r2SCAN gives Sr3CaPd (Pm-3m) an average 700–1350 nm optical absorption per particle volume for a small spherical nanoparticle in water of 5.8 μm² per μm³ and an average 400–700 nm optical absorption per particle volume for a small spherical nanoparticle in water of 61.2 μm² per μm³. r2SCAN+rVV10 with independent particles and HSE06's gap, where absorption reaches 1 per μm predicts that Rb2AgScCl6 (Fm-3m) has an E(α = 1 μm⁻¹) of 4.82 eV. r2SCAN+rVV10 gives NaAs4O6Cl (C2/m) a theoretical density of 3.77 g cm⁻³, a decomposition energy ΔEd (compound minus competing phases) of 36 meV per atom and an atomization energy per atom of 4.06 eV/atom. In the lab, CdIn2Se4 (P-42m) shows a density of 5.54 g/cm³ (direct experimental density, not x-ray). In the lab, CdIn2Se4 (β) shows a smallest direct gap of 1.49 eV (300 K, absorption). HSE06 predicts that spinel cadmium indium selenide has a calculated minimum direct band gap of 1.21 eV, a theoretical density of 5.85 g cm⁻³ and a decomposition energy ΔEd (compound minus competing phases) of 36 meV per atom. r2SCAN+rVV10 predicts that Tl2MgHfS4 (I-42m) has a highest hole effective mass in any crystal direction of 1.09 m_e, a VB1–VB2 splitting at the VBM of 0.80 eV, a minimum energy separation to the next conduction band for states near the CBM of 1.12 eV and a smallest energy separation to the next band among states near the valence band maximum of 0.50 eV. r2SCAN+rVV10 gives SiH2 (Pnma) a theoretical density of 1.27 g cm⁻³, a decomposition energy ΔEd (compound minus competing phases) of 35 meV per atom and an atomization energy per atom of 3.13 eV/atom. PBEsol gives PtCuBe2 (P4/mmm) a magnetic moment of 0.00 μ_B/atom. r2SCAN+rVV10 gives magnesium iodate (P3) a magnetic moment of 0.00 μ_B/atom. Experimentally, ThTe (CsCl type, Pm-3m) has a density of 10.65 g/cm³ (X-ray density). r2SCAN+rVV10 predicts that ThTe (P63/mmc) has a theoretical density of 9.56 g cm⁻³, an atomization energy per atom of 5.61 eV/atom and a density of states at the Fermi energy of 0.872 per eV per atom. r2SCAN predicts that YbMgGe (Pnma) has a theoretical density of 6.70 g cm⁻³, a decomposition energy ΔEd (compound minus competing phases) of 10 meV per atom, an atomization energy per atom of 3.20 eV/atom and a density of states at the Fermi energy of 0.69 per eV per atom. r2SCAN predicts that 1T-rhodium ditelluride (P-3m1) has a spectral bandwidth of optical hyperbolicity of 0.00 eV, a C* value in CIELAB colour space of 4, a CIELAB L* of 77, an a* value of 0.00, a CIE 1976 colour parameter b* of -4 and a minimum ħω_p over polarizations of 3.91 eV. r2SCAN predicts that Sr2ScAsO6 (Fm-3m) has a theoretical density of 5.45 g cm⁻³, a decomposition energy ΔEd (compound minus competing phases) of 28 meV per atom and an atomization energy per atom of 5.64 eV/atom. HSE06 predicts that BiAl2Te2 (P-3m1) has a calculated minimum direct band gap of 0.87 eV. r2SCAN gives Sc2ZrB4S (P-6m2) a ΔEf of -1.21 eV/atom. a learned potential, Reuss's bound at 300 K, on a structure that the potential relaxed and DFT didn't predicts that Zn8I2O15 (P-31m) has a MLIP-predicted bulk modulus (Reuss average) at 300 K of 142.7 GPa. r2SCAN+rVV10 gives KAs2O3I (R3m) a cell volume per atom of 21.6 Å³ per atom. r2SCAN gives SrGaSbO (R3m) a theoretical density of 5.16 g cm⁻³, a decomposition energy ΔEd (compound minus competing phases) of -52 meV per atom and an atomization energy per atom of 4.16 eV/atom. r2SCAN+rVV10 gives CaPdAs2 (Cmcm) a cell volume per atom of 21.7 Å³ per atom. r2SCAN predicts that CsB(OH)4·2H2O (P2_12_12) (spin-restricted) has a calculated minimum direct band gap of 5.77 eV. r2SCAN predicts that Zr2BC2 (I4/mmm) has a cell volume per atom of 12.0 Å³ per atom. r2SCAN predicts that RbNbSe2 (P6_3/mmc) has a me* of 0.86 m_e. r2SCAN gives ThSbTe (P4/nmm) a total solar absorptance of a smooth, flat surface of 54 %, a plasmonic figure of merit −ε′/ε″ at 633 nm of 0.00, a R at 633 nm of 30 % and a visible light transmission (VLT) at 10 nm film thickness of 43 %. In the lab, AgBiSe2 (P-3m1) shows a formation enthalpy of -0.244 eV/atom (298 K, EMF). r2SCAN+D4 predicts that silver bismuth selenide (Fdd2) has a ΔEf of -0.29 eV/atom. r2SCAN gives BaMg4 (I4/mmm) a highest Γ-point phonon frequency without LO–TO splitting of 219 1/cm, a frequency of the lowest-lying optical mode of 83 1/cm and an in-phase vibration frequency of Ba and its periodic replicas of 64 1/cm. r2SCAN+rVV10 predicts that CaInTe2 (I41/amd) has a magnetic moment of 0.00 μ_B/atom. HSE06 gives FeTiS (F-43m) a calculated VBM–CBM gap of 2.22 eV. r2SCAN predicts that Th2Pd (I4/mcm) has a spectral bandwidth of optical hyperbolicity of 0.00 eV, a C* value in CIELAB colour space of 2, a CIELAB L* of 88, an a* value of -1, a CIE 1976 colour parameter b* of 2 and a minimum ħω_p over polarizations of 3.81 eV. PBE gives Mg6PdAl2 (P-62m) (compare: mixture) a V_atom (PBE) of 19.84 Å³ per atom and a formation energy ΔEf at the Perdew–Burke–Ernzerhof level of -0.190 eV/atom. r2SCAN+rVV10 predicts that Tb6MgO6Cl8 (P-3m1) has a cell volume per atom of 19.9 Å³ per atom. r2SCAN+rVV10 predicts that NaMgSn (P6_3/mmc) has a ΔEf of -0.21 eV/atom. PBEsol gives AgBiTe3 (R3m) a ΔEf of 0.03 eV/atom. r2SCAN gives vacancy-ordered double perovskite potassium hexabromopalladate(IV) (temperature: 300, doping: 20) an n-type conductivity mass at 300 K and a doping level of 10²⁰ cm⁻³ of 0.45 m_e, an n-type Fermi surface complexity factor Nv*K* at 10²⁰ cm⁻³ and 300 K of 2.6, an n-type PF_max (best axis, 300 K, τ = 10 fs) of 7.4 μW/(cm K²), a hole m*_cond at p = 10²⁰ cm⁻³ and 300 K of 1.27 m_e, a Fermi surface complexity factor at 300 K for a hole concentration of 10²⁰ cm⁻³ of 7.2 and a p-type PF_max (best axis, 300 K, τ = 10 fs) of 29.9 μW/(cm K²).